Computed values

The band of the Ge-N stretch of NH2 bonded to Ge (mixed with the wag of NH2 bonded to Ge; the higher in wavenumber of 2 such; one mode per cell) at the reacting site after the step NH3(g) → NH2* + H* (at the two atoms of one dimer (bare Ge and bare Ge)) on Si(001)-2×1 with adsorbed H on all spectator sites (A_cell = 2.4 nm²) was studied in GGA-PBEsol (remark: not checked against measurements; the product may have lower forms), where its absolute IR intensity A per cell (E-field perpendicular to the surface) equals 0.1 km/mol.